{"compound": "SiO2 in the amorphous state", "system": "one Xe atom, at one cell's bottleneck, in a ring of 7 Si and 7 O atoms, centred 2.07 Å from the nearest atom of the undisturbed glass, closest contact Xe to O 2.79 Å, at the transition state", "method": "r²SCAN+rVV10", "remark": "a learned potential made the glass", "harmonic wavenumber of the guest with the glass held still (highest mode) [cm-1]": 170, "harmonic wavenumber of the guest with the glass held still (2nd highest mode) [cm-1]": 130}
{"compound": "diamond cubic Si", "space_group": "Fd-3m", "system": "Pb on Si's site, neutral, 1e20 defects/cm³, 300 K, relaxation-time approximation", "method": "r²SCAN + T-matrix and Boltzmann transport", "remark": "this method missed its lab check", "phonon frequency (below which 50% of the heat is carried) [THz]": 3.9, "phonon mean free path (below which 50% of the heat is carried) [nm]": 77}
{"compound": "isolated slab with 4 metal-atom layers built from bulk P42/nmc Hf0.5Zr0.5O2 in the (100) orientation", "system": "indexed on a 3.6 × 3.6 × 5.2 Å cell, Hf and Zr in alternate planes, bare", "method": "r²SCAN+rVV10", "remark": "not checked against measurements; the film left that phase as it relaxed, and what it became depends on the search", "excess stress per face along the cell's 5.18 Å edge (positive if tensile) [N/m]": -3.81, "excess stress per face perpendicular to the cell's 5.18 Å edge (positive if tensile) [N/m]": 7.19, "magnitude of the shear excess stress per face along the cell's 5.18 Å edge [N/m]": 0.03}
{"compound": "Se vacancy near the interface of h-BN on monolayer WSe2", "system": "1.6 Å into the monolayer WSe2 from interface 2, at a site bonded to 3 W", "method": "HISS", "remark": "one site in one model; includes a wider rearrangement of the stack; not converged with the cell's size; the same calculation in HSE06 missed its lab check", "effective correlation energy U (charge -1) [eV]": 0.92}
{"compound": "the gas-phase ion-pair formation e⁻ + Mo(CO)2(NO) → Mo(CO)2⁺ + NO⁻ + e⁻", "method": "PBE0-D3(BJ)//ωB97X-D3(BJ)", "remark": "not checked against measurements", "thermochemical threshold energy at 0 K [eV]": 9.70}
{"compound": "amorphous 1:3:2 indium-gallium-zinc oxide", "system": "O atom (bonded to 1 In and 2 Ga; 3.00 Å from the defect) at an O vacancy (charge 0; the missing O was bonded to 1 In, 1 Ga and 2 Zn; nearest metals Ga at 1.4 Å, Zn at 1.4 Å, In at 2.5 Å, Zn at 2.7 Å and Zn at 3.4 Å)", "method": "r2SCAN", "remark": "not checked against measurements; a learned potential made the glass; with the core hole its sign may differ", "initial-state O 1s binding-energy shift (relative to its element's mean in the defect-free film) [eV]": -0.20, "initial-state O 1s binding-energy shift (relative to the same atom without the defect) [eV]": -0.18}
{"compound": "GaN in the flat-layer P6_3/mmc-type hexagonal structure (planarity imposed), with Sr on 8.33% and Ti on 8.33% of cation sites", "system": "stress-free, one quasi-random Ga40Sr4Ti4N48 cell", "method": "r²SCAN+rVV10", "effective coordination number of Ga": 3.7, "mean bond length of Ga [Å]": 1.966, "effective coordination number of Sr": 4.7, "mean bond length of Sr [Å]": 2.355, "effective coordination number of Ti": 4.5, "mean bond length of Ti [Å]": 1.999}
{"compound": "Hf0.5Zr0.5O2:Al,F (antipolar Pbca, Al = 12.5% of cations, F = 6.25% of anions)", "system": "stress-free, one quasi-random Hf14Zr14Al4O60F4 cell", "method": "r2SCAN", "remark": "not checked against measurements; a more distorted form of the stress-free polar phase is lower", "energy relative to the polar Pca21 phase [meV per formula unit]": 20.7}
{"compound": "gaseous AgO⁻", "system": "anion of: silver monoxide", "method": "ωB97M-V//ωB97X-D3(BJ)", "ground-state spin multiplicity": 3}
{"compound": "dissociation of adsorbed Cu(CF3C(O)CC(CF3)O) into adsorbed Cu and adsorbed CF3C(O)CC(CF3)O on Al-terminated θ-CuAl2(001)", "method": "optB88-vdW//rev-vdW-DF2", "remark": "the same calculation in rev-vdW-DF2 missed its lab check", "activation barrier from the adsorbed reactant [eV]": 0.45}
{"compound": "hydroxylated monoclinic ZrO2(-111) with 4.5 bridging OH/nm²", "system": "reaction O-H* + Zr(NMe2)4 → O-Zr(NMe2)3* + HNMe2 (first ligand exchange), 1.33 nm² cell", "method": "r²SCAN+rVV10", "remark": "not checked against measurements", "adsorption energy before reaction (negative if bound) [eV]": -3.07, "reaction energy (from the separated reactants to the separated products) [eV]": -2.62, "reaction energy (from the separated reactants to the separated products, at the best site found) [eV]": -3.22, "reaction energy (from the separated reactants to the adsorbed products, before desorption) [eV]": -3.35, "desorption energy of the gaseous product [eV]": 0.73}
{"compound": "H-saturated Si0.5Ge0.5(100)-(2×1) with one H per dimerized surface atom", "system": "band of the torsion of CH3 bonded to N (mixed with the skeletal bend at Hf bonded to three N and Si; motion of the slab's own bonds; 4 modes per cell) at the reacting site after the step Si-H* + Hf(NMe2)4 → Si-Hf(NMe2)3* + HNMe2, 1.2 nm² cell", "method": "r²SCAN+rVV10", "remark": "not checked against measurements; this method's intensities are noisy on Si and Ge, and weak ones by twofold or more; one random arrangement of the alloy; the product may have lower forms", "infrared intensity (per cell, field normal to the surface) [km/mol]": 13}
{"compound": "a-InGaZnO4 (cooling rate 270 K/ps)", "system": "Zn atom (bonded to 4 O at 1.91 to 2.04 Å), defect-free, quenched sample 8", "method": "r²SCAN with semicore states", "remark": "such values missed their lab check; a learned potential made the glass", "quadrupole coupling C_Q of ⁶⁷Zn [MHz]": -27.6}
{"compound": "monoclinic hafnium(IV) oxide", "space_group": "No. 14", "system": "Cu interstitial, charge +2, spin 1/2, about Ci symmetry, nucleus: Cu with 4 O at 1.90 to 1.91 Å and 2 Hf at 2.55 Å, part of the defect and with the most spin", "method": "r²SCAN on HSE06 geometries", "remark": "not checked against measurements", "quadrupole coupling eQVzz/h of ⁶³Cu [MHz]": 8.56}
{"compound": "SiO2 on Si(110)", "system": "Si atom (bonded to 1 H at 1.52 Å, 1 O at 1.72 Å and 3 Si at 2.36 to 2.43 Å; bonded to the added H; 0.5 Å into the Si from the interface) at interstitial H (charge -1; 0.1 Å into the Si from the interface) in a stack", "method": "r²SCAN ΔSCF on HSE06 geometries", "remark": "atoms' shifts narrowly missed their lab check; one small model of the interface; the frozen core made Si's shifts 12% too large in test molecules", "core-level Si 2p binding-energy shift (relative to the mean line inside the Si without the defect) [eV]": -0.09}
{"compound": "(001)-oriented o-ZrO2 (Pca2_1) between two shorted SrVO3(001) electrodes terminated by VO2 planes", "system": "8 cation planes thick, cubic perovskite SrVO3 strained to fit the film, abrupt single-domain model, polarization counted from cubic fluorite", "method": "PBEsol on r²SCAN+rVV10 geometries", "remark": "the same calculation in r2SCAN+rVV10 missed its lab check; the electrode is strained by up to 6.3%; an electrode reconstructed; sensitive to spin; includes any change in the interface's bonding", "change in the electron barrier on polarization switching (pointing away from the electrode minus toward it) [eV]": -1.07}
{"compound": "wurtzite GaN", "space_group": "P63mc", "system": "vacancy of Ga next to interstitial H, net spin 1 μB at charge +1 and 2 μB at charge 0", "method": "r2SCAN", "remark": "the spin is unsure; may be a broken-symmetry spin state; this method missed its lab check", "transition level above valence band (+1/0) [eV]": 0.08, "transition level below conduction band (+1/0) [eV]": 2.28}
{"compound": "dissociation of gaseous Ru(CO)3(PH3) into Ru(CO)2(PH3) and CO", "method": "B2GP-PLYP-D3(BJ)//ωB97X-D3(BJ)", "remark": "not checked against measurements", "bond dissociation energy at 0 K [eV]": 1.93}
{"compound": "Ru + Bi system (two neutral atoms in free space)", "system": "lowest electronic state found, classical scattering by the repulsive part of the potential, by centre-of-mass energy", "method": "scalar-relativistic r²SCAN", "remark": "not checked against measurements", "momentum-transfer cross section (at 100 eV) [Å²]": 5.79, "momentum-transfer cross section (at 300 eV) [Å²]": 3.77, "momentum-transfer cross section (at 1000 eV) [Å²]": 2.15, "momentum-transfer cross section (at 3000 eV) [Å²]": 1.21}
{"compound": "HCl on the rutile TiO2 (110) surface, bare", "system": "coverage 0.87 per nm², reacted: split into Cl (on Ti) and H (on O), 1 Cl-H bond opened", "method": "HSE06-D3//r²SCAN+rVV10", "remark": "not checked against measurements; depends on the slab's thickness", "reactive adsorption energy from the gas (negative if exothermic) [eV]": -1.61}
{"compound": "ZrO2 (polar orthorhombic Pca2₁) doped with Lu on 18.8% of the cation sublattice and charge-balanced by vacancies on 4.69% of O sites", "system": "stress-free, one quasi-random Zr26Lu6O61 cell, single domain, axis 1 the long one and 3 along the polarization as counted from fluorite", "method": "PBEsol", "remark": "not checked against measurements; the polar phase is strongly distorted", "elastic constant C44 [GPa]": 61, "elastic constant C55 [GPa]": 60, "elastic constant C66 [GPa]": 70}
{"compound": "Σ99 (557)[1-10] symmetric tilt grain boundary in rock-salt MgO", "method": "r2SCAN", "shortest Mg-Mg distance [Å]": 2.55, "shortest Mg-O distance [Å]": 1.95, "shortest O-O distance [Å]": 2.60}
{"compound": "Al-O bond breaking by H2O in the water-solvated Al(OH)2(H2O)-OAl(OH)2(H2O) cluster model of Al2O3", "system": "3 further explicit waters, in pure water, hydrolysis", "method": "PBE0-D3(BJ)/SMD//B3LYP-D4", "remark": "this method missed its lab check; the metal has fewer neighbors than in many solids, so may react far more easily than its film; the metal may hold too few waters; ωB97M-V's barriers on metals are below measured ones; forms with a further bridge, which can be much lower, were left out", "Gibbs energy barrier at 25 °C (largest rise from the reactants or any minimum reached first) [kJ/mol]": 30.9, "log10 of the Eyring rate per bond in s⁻¹ (25 °C, in pure water)": 7.4}
{"compound": "hexagonal osmium (Os)", "space_group": "No. 194", "system": "free-standing (11-20) slab, 1.1 nm thick,, 8 atomic layers, 300 K, current along [0001]", "method": "RPBE on rescaled r²SCAN geometries", "remark": "not checked against measurements; the relaxation wasn't fully converged; functionals differ widely on its moments", "ballistic conductance per width [G₀/nm]": 15.4, "ballistic conductance per cross-sectional area [×10¹⁵ S/m²]": 1.08, "ratio to the bulk's ballistic conductance per area": 0.761, "ratio to the bulk's conductivity (at the same constant relaxation time)": 0.362}
{"compound": "gas-phase negative ion formation via e⁻ + TiOI2 → TiI2 + O⁻", "method": "ωB97M-V//ωB97X-D3(BJ)", "remark": "not checked against measurements; unsure, as CCSD(T) disagrees", "thermochemical threshold energy at 0 K [eV]": 4.68}
{"compound": "O_N in the TiN(001)/m-HfO2(010)/TiN(001) stack", "system": "in the electrode's outer plane at interface 1, at a site bonded to 5 Ti, 9.4×10¹³ per cm²", "method": "HSE06", "remark": "one site in one model", "Bader charge of the O atom [e]": -1.43}
{"compound": "interstitial H at the Si-terminated CoSi2(111)/Ti(0001) coincidence interface", "system": "one solute atom per 0.86 nm², matched at 7:12 surface cells, rotated by 10.9°, Ti strained by -2.2% and -2.2%", "method": "r2SCAN", "remark": "not checked against measurements; an idealized interface, with no sites tried inside the Ti; the partner has distorted; the fracture surfaces are metastable; the host has moments that may be an artifact; the interface was relaxed in a higher electronic state; the conductor would break within itself first", "free-surface segregation energy from an interstitial site in bulk CoSi2 (negative if bound) (solute on the CoSi2 fracture surface) [eV]": -1.44}
{"compound": "aqueous GeH(GeH3)2-H + HF2⁻ reaction (Ge–H scission in a cluster model of Ge)", "system": "no further explicit waters, etchant at 1 mol/L, direct path with no adduct", "method": "ωB97M-V/SMD//B3LYP-D4", "remark": "this method missed its lab check; with so few waters the separated reactants lie too high, so the etchant seems too reactive", "Gibbs energy of the reactant complex relative to the separated reactants (25 °C) [kJ/mol]": 24.9, "Gibbs energy of the transition state relative to the separated reactants (Ge-F forms, Ge-H breaks and H transfer, 25 °C) [kJ/mol]": 125.3, "Gibbs energy of the product complex relative to the separated reactants (25 °C) [kJ/mol]": 18.3}
{"compound": "polar orthorhombic (Pca21) Hf0.5Zr0.5O2 with Ge on 3.12% of the cation sites", "system": "stress-free, one quasi-random Zr16Hf15GeO64 cell, single domain, axis 1 the long one and 3 along the polarization as counted from fluorite", "method": "HSE06", "remark": "not checked against measurements", "elastic constant C44 [GPa]": 89, "elastic constant C55 [GPa]": 75, "elastic constant C66 [GPa]": 117}
{"compound": "transition structure for RuH(C6H6)(NH2) formation from Ru(C6H6) and NH3 by gas-phase oxidative addition", "system": "triplet path", "method": "ωB97X-D3(BJ)", "N-H distance (breaking bond) [Å]": 1.49, "N-H Mayer bond order (breaking bond)": 0.42, "Ru-N distance (forming bond) [Å]": 2.04, "Ru-N Mayer bond order (forming bond)": 0.59, "Ru-H distance (forming bond) [Å]": 1.67, "Ru-H Mayer bond order (forming bond)": 0.56}
{"compound": "a-Ga-Zn-O (cation ratio Ga:Zn = 5:1)", "system": "O atom (bonded to 2 Ga and 2 Zn; 3.44 Å from the defect) at an O vacancy holding one H (charge -1; as H on metal; the missing O was bonded to 3 Ga; nearest metals Ga at 1.3 Å, Ga at 2.0 Å, Ga at 2.4 Å, Ga at 3.0 Å and Ga at 3.5 Å)", "method": "LAK on r²SCAN geometries", "remark": "such values missed their lab check; a learned potential made the glass; metals trap two of the electrons, and in HSE06 such forms are almost never as stable as charge +1", "quadrupole coupling C_Q of ¹⁷O [MHz]": -3.31}
{"compound": "the reaction CCHC* → CHC* + C* on Ru(0001) precovered with 3.9 O per nm²", "system": "1.02 nm² cell", "method": "harmonic transition-state theory on RPBE//rev-vdW-DF2", "remark": "the barrier may be too high, as the path starts above the reactants' lowest state", "log10 of the forward rate constant in s⁻¹ (200 °C)": 0.1, "log10 of the forward rate constant in s⁻¹ (300 °C)": 2.5, "log10 of the forward rate constant in s⁻¹ (400 °C)": 4.2, "log10 of the backward rate constant in s⁻¹ (300 °C, per site at unit coverages)": 5.7}